Computed values

S2 W1, two-dimensional (2D) nanosheet | LDA | electron affinity: 3.95 eV
Mo2 O8 Zr1, two-dimensional (2D) nanosheet, biaxial strain ε<sub>∥</sub> = +0.5% | HSE06@PBE | electron affinity: 4.88 eV
Al2 S1 Se1, two-dimensional (2D) nanosheet | LDA | electron affinity: 4.11 eV
Cd1 Cl4 Mg1, two-dimensional (2D) nanosheet, uniaxial strain ε<sub>yy</sub> = +1%, y in-plane and ⊥ shortest lattice vector | PBEsol | electron affinity: 3.61 eV
Se2 V1, two-dimensional (2D) nanosheet | PBE | electron affinity: 5.29 eV
La2 O1 Se2, two-dimensional (2D) nanosheet | HSE06 | electron affinity: 4.23 eV
ScSbSe3, sheet | HSEsol (remark: doubtful) | electron affinity: 5.13 eV
S3 Se3 Ti2, two-dimensional (2D) nanosheet, same cell size and shape as Hf<sub>2</sub>Se<sub>3</sub>S<sub>3</sub> | PBE+SOC (remark: doubtful) | electron affinity: 5.05 eV
SnGeS4, sheet | LDA | electron affinity: 5.90 eV
Bi1 Sb1 Se3, two-dimensional (2D) nanosheet | PBEsol | electron affinity: 5.17 eV
B1 P1, two-dimensional (2D) nanosheet | PBEsol | electron affinity: 4.29 eV
InS, sheet | PBEsol | electron affinity: 4.49 eV
Re2Se3S, sheet | HSE06 (remark: doubtful) | electron affinity: 3.82 eV
SnAsSe3, sheet, +1.2% uniaxial strain in its plane, at right angles to a shortest lattice vector | r2SCAN | electron affinity: 4.51 eV
S1 Sn1, two-dimensional (2D) nanosheet, biaxial strain ε<sub>∥</sub> = +1.5% | PBE | electron affinity: 3.16 eV
HfSn3S7Se, sheet, on the lattice of TiSn3S7Se | AM05 | electron affinity: 5.77 eV
Cl4 Hg1 Mg1, two-dimensional (2D) nanosheet | HSE06 | electron affinity: 4.83 eV
BiSbTe3, sheet | PBEsol | electron affinity: 4.39 eV
CaCdCl4, sheet, +3% uniaxial strain in its plane, at right angles to a shortest lattice vector, other dimensions held | r2SCAN | electron affinity: 3.79 eV
Al1 Cu1 Te2, two-dimensional (2D) nanosheet | PBEsol | electron affinity: 3.41 eV
WMoS3Se, sheet, +1.6% uniaxial strain in its plane, at right angles to a shortest lattice vector | PBE0@PBE (remark: doubtful) | electron affinity: 3.68 eV
Br1 Cr1 S1, two-dimensional (2D) nanosheet, uniaxial strain ε<sub>yy</sub> = +1.2%, y in-plane and ⊥ shortest lattice vector | MS2 | electron affinity: 5.06 eV
Hg2CrO4, sheet | r2SCAN | electron affinity: 5.82 eV
Sb2 Se3, two-dimensional (2D) nanosheet | PBE+D4 | electron affinity: 4.79 eV
S1 Se1 Sn1 Zn1, two-dimensional (2D) nanosheet, uniaxial strain ε<sub>yy</sub> = -1%, y in-plane and ⊥ shortest lattice vector | PW91 (remark: doubtful) | electron affinity: 4.69 eV
Mo1 Se1 Te1, two-dimensional (2D) nanosheet | PBEsol (remark: doubtful) | electron affinity: 4.19 eV
Bi3 Sb1 Te6, two-dimensional (2D) nanosheet | r²SCAN+rVV10 | electron affinity: 4.27 eV
TiSeTe, sheet | HSE06 (remark: doubtful) | electron affinity: 4.87 eV
As1 Ga1 P2, two-dimensional (2D) nanosheet, -0.75% uniaxial strain along the shortest lattice vector | HSE06@PBE (remark: doubtful) | electron affinity: 4.84 eV
Mo3 S1 Se5, two-dimensional (2D) nanosheet, biaxial strain ε<sub>∥</sub> = -0.75% | PBE (remark: doubtful) | electron affinity: 3.93 eV
Sb3GaSe4Te2, sheet, +3% biaxial strain in its plane | PBE0@PBE (remark: doubtful) | electron affinity: 4.17 eV
As, sheet, +1% uniaxial strain in its plane, at right angles to a shortest lattice vector | HSE06 | electron affinity: 3.58 eV